Within HSE06+D3, a freestanding sheet of Ca2In2S5 (two monolayers in the same orientation, sulfur above indium) is found to have an electron affinity of 4.42 eV.